Calculated properties

a-InGaZnO₄, O atom (bonded to 2 Ga and 1 Zn; 2.95 Å from the defect) at an O vacancy (charge +2; the missing O was bonded to 2 Ga and 1 Zn; nearest metals Ga at 2.3 Å, Zn at 2.6 Å, Ga at 3.0 Å, Ga at 3.4 Å and Zn at 3.4 Å) / HSE06 on r2SCAN geometries (remark: such values missed their lab check; a learned potential made the glass) / C_Q (e²qQ/h) of ¹⁷O 5.90 MHz